DFT results

Crystal; Symmetry; System; Method; Remark; Result; experiment
tetragonal HfTi2N3; I4/mmm, No. 139; -; DFT-PBE; -; near-Fermi-level density of states (DOS, window half-width ≈ 0.4 eV) 0.382 states/eV per atom; -
tetragonal NiSi2 (100) surface; I4/mcm, No. 140; t_film = 8.2 Å; DFT-r2SCAN; -; near-Fermi-level density of states (DOS, window half-width ≈ 0.2 eV) 0.375 states/eV per atom; -
monoclinic In4Te2SeS; Pm, No. 6; freestanding sheet, 2 layers thick; vdW-DF; doubtful; ionisation energy 4.94 eV; -
orthorhombic Ti2SeS; Imm2, No. 44; -; PET-OMAD-S (machine-learned potential); -; heat of formation -1.43 eV atom⁻¹; -
wurtzite AlP; P63mc; neutral Al vacancy, 36-atom cell; DFT-PBE; doubtful: the moment doesn't fit the electron count, so bands are partly filled on this k-mesh; "net μ_spin per cell 1.499 Bohr magnetons; max. atomic spin moment ms 0.257 Bohr magnetons"; -
rhombohedral ScIn2GaO6; R3, No. 146; -; DFT-PBE; -; "a 5.386 Å; c 14.43 Å"; -
monoclinic TlGa3Ge4Te4; Cm, No. 8; freestanding sheet, 2 layers thick; PBE+D3(BJ); doubtful; conduction band minimum below the vacuum level 4.42 eV; -
cubic CsRbPtCl6; F-43m, No. 216; -; DFT-PBEsol; -; electron band mass 0.76 m₀; -
monoclinic KO3Cl (010) surface; -; t_film = 16.8 Å; DFT-PBEsol; -; conduction band minimum below the vacuum level 1.58 eV; -
WZ AlAs (11-20) surface; -; t_film = 4.0 Å; RPBE; -; calculated direct band gap 2.183 eV; bulk AlAs (zincblende, F-43m): smallest direct gap 2.95 eV (300 K)
AlB2-type ThAl2 (11-20) surface; -; t_film = 4.4 Å; r²SCAN+rVV10; -; specific surface energy 1.69 J m-2; -
rhombohedral CdInAlO4; R3m, No. 160; Pb atom occupying an Al lattice site, substituted fraction x = 1/4; AM05; doubtful: it includes the strain energy of another functional's geometry; ΔE_sub 5.63 eV; -
D023 HfAl3; -; Zr atom occupying a Hf lattice site, 12.5% Zr doping; DFT-PBE; -; near-Fermi-level density of states (DOS, window half-width ≈ 0.4 eV) 0.276 states/eV per atom; -
hexagonal AgAl3 (11-20) surface; P-6m2, No. 187; t_film = 13.0 Å; DFT-PBE; -; electron work function 4.24 eV; -
TiPdSi2; P21/m; Nb substituting for Ti, 25% Nb; DFT-PBEsol; -; "a 4.861 Å; lattice parameter b 3.497 Å; c 6.949 Å; ⟨dNN⟩ (dopant site, 7-fold coordination) 2.644 Å; relative change in mean atomic volume 0.402 %"; -
trigonal InGaAs2 (11-20) surface; P3m1, No. 156; t_film = 6.2 Å; DFT-r2SCAN; -; specific surface energy 0.55 J m-2; -